First-principles data

Task: estimate the PW91 result for ZnHgSeSO8 [Pm].
Answer: mh* (harmonic average over directions) 2.884 mₑ

Task: estimate the GGA-PBE result for the yttrium indium aluminum oxide YInAl2O6 [R32].
Answer: mh* (harmonic average over directions) 0.766 mₑ

Task: estimate the r2SCAN meta-GGA result for beta-cadmium indium selenide [I-4].
Answer: mh* (harmonic average over directions) 0.343 mₑ

Q: What does DFT-LDA give for WMoCaBaO8 [I-4] (remark: doubtful)?
A: The mh* (harmonic average over directions) is 2.483 mₑ.

Task: estimate the DFT-LDA result for a sheet of WMoS3Se [Cm] (2 layers).
Answer: mh* (harmonic average over directions) 1.199 mₑ

Q: What does GGA-PBE give for TiSiN2O [Cc] (remark: doubtful)?
A: The mh* (harmonic average over directions) is 2.260 mₑ.

Q: What does PBE+D3(BJ)+SOC give for RbCsTeSe4 [Cm] (remark: doubtful)?
A: The mh* (harmonic average over directions) is 0.597 mₑ.

Task: estimate the PBE+U result for the copper aluminum oxide CuAl5O8 [Pmna] (remark: doubtful).
Answer: mh* (harmonic average over directions) 2.800 mₑ